First-principles data

compound & symmetry & system & functional & remark & ionization energy [eV] \\
\hline
(11-20)-oriented AlGa2PAs2 surface & P3m1, No. 156 & film thickness 7.9 Å & HSE06@PBE & - & 5.61 \\
(110)-oriented PtHfSi surface & F-43m, No. 216 & film thickness 10.8 Å & PW91 & - & 3.78 \\
Bi6Sb2Se7S5 & - & two-dimensional crystal & r²SCAN & doubtful & 6.07 \\
Hg2Zn3S4Se & R3m & (11-20) surface, 4.0 Å film & PBEsol+D3 & - & 5.89 \\
SnGeBi4Te8 & P-1, No. 2 & two-dimensional crystal, 1 ML & rVV10 & - & 5.16 \\
(100)-oriented Zn3Mg4O7 surface & C2/m, No. 12 & film thickness 9.5 Å & r2SCAN+D3(BJ)-ATM & - & 4.42 \\
Cd2AsBr & P3m1 & (11-20) surface, 8.3 Å film & PBE+D3(BJ) & - & 4.85 \\
(11-20)-oriented Sn2GeSi surface & R3m, No. 160 & 6.4 Å slab, dangling bonds saturated with H & GGA-PBEsol & - & 4.63 \\
(100)-oriented monoclinic AlGaO3 surface & C2/m, No. 12 & film thickness 5.8 Å & LDA & - & 7.17 \\
(100)-oriented Zn5S3Se2 surface & C2, No. 5 & film thickness 4.3 Å & LDA & - & 6.11 \\
(11-20)-oriented ZnCdLi2P2 surface & R3m, No. 160 & film thickness 8.4 Å & GGA-PBEsol & - & 4.24 \\
(10-10)-oriented 2H-SiC surface & P63mc, No. 186 & 16.1 Å slab, dangling bonds saturated with H & r²SCAN & - & 5.10 \\